First-principles data

| formula | case | functional | remark | highest force resisting detachment of OH from the surface [eV/Å] | outward normal displacement Δz of OH at the force maximum [angstrom] | angle between the OH velocity and the surface normal at the moment of escape [deg] | translational kinetic energy of OH parallel to the surface at the moment of escape [eV] | internal kinetic energy of OH at the moment of escape [eV] | kinetic energy E_k of the slab as the OH comes free of the surface [eV] |
|---|---|---|---|---|---|---|---|---|---|
| hydroxylated MgO(111), with 13.1 bridging OH per nm² | recoil ejection of OH from the surface, kick along the outward normal to the group OH as a whole, which has 3 O-Mg bonds to the surface and whose O lies 0.96 Å below the highest atom, 0.91 nm² cell at 0 K, one trajectory after a recoil of 6.9 eV | r²SCAN molecular dynamics | the fragment may still share charge with the slab where its flight was stopped | 2.47 | 0.63 | 0 | 0.00 | 0.00 | 0.51 |